Computed values

Within DFT-PBEsol, CaFeIrP₂ in I4̄m2 (remark: without LO-TO splitting) is found to have a highest-frequency Γ mode without LO–TO splitting of 421 cm-1.
Within DFT-r2SCAN, the (010) surface of ScVO4 in P2/c (10.4 Å film) is found to have an electron affinity of 5.32 eV.
Within optPBE-vdW, neutral v_Te (site 4 of 5) in Zn₆SeTe₅ in Pm (24-atom cell, chemical potentials of the pure elements) (remark: doubtful: it includes the strain energy of another functional's geometry) is found to have a ΔEf of 2.80 eV.
YScPd₂Ga₂ in P3̄m1 was studied in PET-OMAD-S (machine-learned potential), where its shear modulus (VRH average) equals 33.77 GPa, its Young's modulus (Voigt–Reuss–Hill average) equals 90.87 GPa, its c11 equals 190.2 GPa, its c12 equals 108.5 GPa, its c13 equals 63.10 GPa and its c33 equals 102.5 GPa.
Within DFT-r2SCAN, AgLiCdSiSeS₃ in P1 is found to have a ρ of 4.041 g/cc, an average nearest-neighbour interatomic distance of 2.291 Å, a unit-cell parameter a of 5.575 Å, a b of 5.594 Å, a c-axis length of 6.889 Å and an average distance from S to its 4 nearest neighbors of 2.416 Å.
Within DFT-r2SCAN, neutral Ta_Rh (next to 12 Rh) in TaRh₇ in Fm3̄m (supercell size: 32 atoms) is found to have a density of states within about 0.4 eV of the Fermi energy of 0.974 states/eV per atom.
Ge_P (site 2 of 5) in In₄Ga₂P₅As in Cm (1 out of 15) was studied in GAM, where its substitution energy E_sub equals 1.63 eV.
Within DFT-r2SCAN, Zr_Ti (site 2 of 2) in Ti₂MoAl₅ in P4/mmm (1 out of 8) is found to have a density of states within about 0.4 eV of the Fermi energy of 0.616 states/eV per atom.
AgSeF5 in Cc was studied in DFT-HSE06, where its theoretical largest energy gap near the Fermi level equals 5.227 eV and its theoretical energy of the lowest unoccupied state relative to the highest occupied state equals 5.227 eV.
Within DFT-r2SCAN, Zr₃Ni in Cmcm is found to have a unit-cell parameter a of 3.237 Å, a b of 10.73 Å and a c-axis length of 9.175 Å.
Within DFT-HSE06, Mg₈LaSb₆ in R3̄ is found to have a theoretical E_gap of 0.00 eV.
Cd substituting for In (site 2 of 3) in Pt3In2 in P63/mmc (1 in 16) was studied in MVS, where its density of states within about 0.4 eV of the Fermi energy equals 0.241 states/eV per atom.
Neutral Mg_In (site 1 of 2) in MgRh₄In₃ in I4/mmm (supercell size: 32 atoms) was studied in EV93, where its density of states within about 0.4 eV of the Fermi energy equals 0.269 states/eV per atom.
The (110) surface of Ti4MoIr5 in P4/mmm (8.1 Å film) was studied in r2SCAN+SOC (remark: doubtful: it includes the strain energy of another functional's geometry), where its surface energy σ equals 2.56 J/m2.
Within DFT-PBEsol, SrAgCu in P6̄m2 is found to have a density of states within about 0.2 eV of the Fermi energy of 0.367 states/eV per atom, a Fermi-surface average of vF of 7.415 10⁵ m/s, a shear modulus (VRH average) of 20.77 GPa, a Young's modulus (Voigt–Reuss–Hill average) of 54.51 GPa, a c11 of 90.49 GPa and a c12 of 51.47 GPa.
Neutral Hᵢ in YRuP in P6̄2m (supercell size: 27 atoms) was studied in DFT (LDA), where its density of states within about 0.4 eV of the Fermi energy equals 0.371 states/eV per atom.
KBS₂ (potassium metathioborate) in R3̄c was studied in r2SCAN+rVV10 (remark: doubtful: it includes the strain energy of another functional's geometry), where its heat of formation equals -1.06 eV/atom.
Pd substituting for As in Cu3AsS4 in P-43m (1 in 4) was studied in r2SCAN+rVV10+SOC, where its substitution energy E_sub equals 0.14 eV.
The (010) surface of Ba2Si in Pnma (13.2 Å film) was studied in WC, where its electron affinity equals 0.94 eV.
Within DFT-HSE06, Al_Cd in Cs₂CdI₄ (caesium tetraiodocadmate) in P2₁/m (1 out of 4) is found to have a unit-cell parameter a of 8.265 Å, a b of 8.507 Å, a c-axis length of 11.14 Å, an average distance from the dopant site to its 4 nearest neighbors of 2.759 Å and a ΔV_atom/V_atom of -0.649 %.
Within r2SCAN+rVV10, a (100)-oriented PbClI surface in P4/nmm (d_slab = 11.8 Å) is found to have a surface energy σ of 0.28 J/m2.
Within DFT-HSE06, a (010)-oriented Cu₂SnTe₃ surface in Imm2 (d_slab = 6.4 Å) is found to have a theoretical lowest direct band-gap energy E_dir of 0.715 eV.
a (101̄1)-oriented In₆Al₇ surface in R3̄m (d_slab = 4.8 Å) was studied in DFT-PBEsol, where its surface energy σ equals 0.72 J/m2.
Within DFT (LDA), LaAl3Si in I4mm is found to have a density of states within about 0.4 eV of the Fermi energy of 0.470 states/eV per atom.